r2SCAN ΔSCF run on 4H-silicon carbide, Cl_C–Al_Si, 4H polytype, charge +2, on the Si site with 4 C at 1.88 to 1.89 Å and the C site with 4 Si at 1.89 Å, atom: Al with 3 C at 1.91 Å and 1 Cl at 2.38 Å, part of the defect (remark: such values missed their lab check, which had only other elements) finished: Al 2p core-level binding energy shift relative to substitutional Al on the Si site in charge state -1 = 1.98 eV, Al 2p BE shift due to initial-state effects, relative to the Al-on-Si defect at q = -1 = 1.91 eV, final-state component of the Al 2p CLS (vs. Al_Si with q = -1) = 0.07 eV
r2SCAN molecular dynamics run on silicon (111) capped with OH, one group per top silicon atom, recoil ejection of Si from the surface, one trajectory following a 13.62 eV push of Si directly away from the surface along its normal, 4 Si-Si bonds holding it, 2.92 Å beneath the uppermost atom, 1.15 nm² cell at 0 K finished: force on silicon directed back towards the surface at 52.84 fs = 2.12 eV/Å, force on silicon directed back towards the surface at 64.84 fs = 1.59 eV/Å, force on silicon directed back towards the surface at 79.84 fs = 1.09 eV/Å, force on silicon directed back towards the surface at 97.84 fs = 0.59 eV/Å, force on silicon directed back towards the surface at 120.34 fs = 0.23 eV/Å
PBEsol run on Pca2₁ ZrO2 with Mg on 6.25% and Nb on 12.5% of the cation sites, zero stress, one Zr26Nb4Mg2O64 special quasirandom structure (SQS) (remark: not checked against measurements) finished: average ion-clamped dielectric constant ε_∞ = 5.62
HSE06 run on t-phase Hf0.5Zr0.5O2 (P42/nmc) with 6.25% Tm (cation-site basis) and 1.56% compensating O vacancies (O-site basis), zero stress, one Hf15Zr15Tm2O63 special quasirandom structure (SQS) (remark: not checked against measurements) finished: average ion-clamped dielectric constant ε_∞ = 4.55
r2SCAN run on titanium trialuminide (TiAl3) (space group I4/mmm, no. 139), phosphorus trapped by the titanium vacancy, P coordinated by 3 Ti and 9 Al, one Al displaced from its lattice site onto the Ti sublattice (remark: rough, from a coarse k-mesh) finished: Ω_rel = -2.9 Å^3
transition-state theory on RPBE run on single Na adatom on unpassivated Ti-terminated TiN(111) (remark: the same calculation in r2SCAN+rVV10 missed its lab check on barriers; a barrier under about 0.01 eV isn't resolved; the search for paths was incomplete; a saddle lies slightly off the traced path; the program warned about an electronic state; the slab's magnetism may be an artefact; the prefactor is assumed, and may be tenfold off; only a scale, as the barrier is under 3 kT) finished: jump rate per path along the easiest diffusion direction at 25 °C = 4.6e+12 s⁻¹, jump rate per path along the easiest diffusion direction at 100 °C = 6.1e+12 s⁻¹, jump rate per path along the easiest diffusion direction at 250 °C = 9.1e+12 s⁻¹, jump rate per path along the easiest diffusion direction at 400 °C = 1.2e+13 s⁻¹
RPBE on r2SCAN geometries run on P interstitial in a-Ru50Zr50, relaxed from the largest voids, site-averaged (remark: not checked against measurements; a learned potential made the glass) finished: heat of solution relative to bulk P = -1.76 eV, E_sol at the saddle point of the easiest hop, referenced to bulk P = -1.09 eV
HSE06 run on A-type lanthanum oxide, C_O defect, charge 0, spin 1, on the O site with 6 La at a mean 2.73 Å, about C2h symmetry, nucleus: C with 6 La at 2.79 to 2.80 Å and 6 O at 3.13 to 3.20 Å, part of the defect and with the most spin finished: ¹³C Fermi contact term a = 10.7 MHz, ¹³C anisotropic hyperfine parameter b (A∥ = a + 2b) = -30.8 MHz, spin density integrated over the atom's Voronoi cell = 1.612 electrons, s-orbital spin population in the atom's PAW sphere = 0.029 electrons, p-orbital spin population in the atom's PAW sphere = 0.707 electrons
HSE06 ΔSCF on r2SCAN+rVV10 geometries run on clean (0001) surface of β-Si3N4, C atom (in C6H17N2Si; bonded to 3 H and N; C-N 1.49 Å) of reacted SiMe2(NMe2)2 (split into C6H17N2Si (on N and Si) and H (on N)), adsorption density 0.67 nm⁻² (remark: not checked against measurements; the surface is metastable, as it has a lower form; other products may be lower) finished: C 1s binding energy shift relative to C bonded to 3 H and one N in gas-phase SiMe2(NMe2)2 = -0.37 eV
RPBE//rev-vdW-DF2 run on HCOOH* decomposition to CHOH* and O* on the (0001) face of ruthenium carrying 2.5 acetylacetonate groups per square nanometer, 1.59 nm² cell, acac: acetylacetonate finished: transition-state energy relative to the separately adsorbed products = 1.31 eV
r2SCAN run on platinum dialuminide (PtAl2) (space group Fm-3m, no. 225), sulfur trapped by the platinum vacancy, S adjacent to 8 Al finished: partial charge on sulfur from Bader analysis = -1.92 e, volume of the S atom's Bader basin = 28.0 Å^3
HSE06 on r2SCAN geometries run on In-Ga-Zn oxide (amorphous, 5:1:3 metal atomic ratio), O atom (neighbours Ga at 1.85 Å (which has 4 O), Zn at 2.04 Å (4 O), In at 2.11 Å (5 O), Zn at 2.26 Å (4 O); 3.52 Å from the defect) at an O vacancy (charge +2; the missing O was bonded to 1 In, 1 Ga and 1 Zn; nearest metals Ga at 1.8 Å, Zn at 2.1 Å, In at 2.4 Å, Zn at 3.3 Å and In at 3.4 Å) (remark: such values missed their lab check; a learned potential made the glass) finished: electric quadrupole coupling constant C_Q of the O-17 nucleus = -2.88 MHz, asymmetry parameter of the nuclear quadrupole interaction = 0.80
r2SCAN+rVV10 run on hydroxylated monoclinic HfO2(-111), with 2.3 terminal OH and 2.3 bridging OH per nm², C atom (in C8H20N2OTa; bonded to N and 3 C) of the adsorbed product of the step O-Ta(NtBu)(NEt2)2* + H2O → O-Ta(NtBu)(NEt2)(OH)* + HNEt2 (earlier: Ta(NtBu)(NEt2)3 binds at O-H and loses NEt2 as HNEt2), coverage 0.76 per nm² (remark: the product may have lower forms) finished: d_C-N = 1.49 angstrom, smallest bond length d(C–C) = 1.53 angstrom, length of the longest carbon–carbon bond = 1.54 angstrom, height above the topmost non-hydrogen atom of the adsorbate-free surface = 1.8 angstrom
PBEsol ΔSCF on r2SCAN geometries run on β-gallium oxide (space group C2/m, no. 12), Li_Ga–Cl_O, charge -1, on the Ga site with 4 O at 1.84 to 1.87 Å and the O site with 3 Ga at 1.84 to 1.94 Å, atom: Li with 3 O at 1.81 to 1.85 Å and 1 Cl at 2.28 Å, part of the defect (remark: such values missed their lab check, which had only other elements) finished: Li 1s core-level binding energy shift relative to substitutional Li on the Ga site in charge state -2 = -0.11 eV
RPBE run on asymmetric 104° (2 -3 5)/(-1 0 -1) GB in MnP-type NiSi with interstitial O, MLIP stability rank 141/156 (rank 1 most stable), solute coverage 0.79 atoms/nm² (remark: not checked against measurements; may depend on the cell's size) finished: segregation energy ΔE_seg from the energetically preferred site in bulk NiSi (negative = attractive) = -0.11 eV
PBEsol run on Ir (space group Fm-3m), randomly placed As atoms on Ir sites, 12.0 per 100 lattice sites finished: minimum As–As nearest-neighbor distance = 2.84 angstrom, minimum As–Ir nearest-neighbor distance = 2.50 angstrom, minimum Ir–Ir nearest-neighbor distance = 2.58 angstrom